We ran LAK on r2SCAN geometries on an O atom (bonded to 1 In, 1 Ga and 1 Zn; 2.82 Å from the defect) at an O vacancy (charge 0; the missing O was bonded to 2 In and 1 Ga; nearest metals In at 1.4 Å, Ga at 1.7 Å, In at 2.2 Å, Ga at 3.7 Å and Ga at 3.7 Å) in amorphous InGaZnO4 (a-InGaZnO4) (remark: such values missed their lab check; a learned potential made the glass) and found that its ¹⁷O quadrupolar coupling constant C_Q is 4.84 MHz.